We ran PBEsol on Ca3Pd2In3Ge (P-62m) and found that its formation energy is -0.61 eV per atom. When LaPdGe2 (Cmcm) is calculated with HSE06, the formation energy is -0.96 eV per atom. When Cu5Pt7 (P4mm) is calculated with WC (remark: doubtful: it includes the strain energy of another functional's geometry), the formation energy is -0.09 eV per atom. When AlAs2Zr6 (P-62m) is calculated with r2SCAN, the formation energy is -0.84 eV per atom.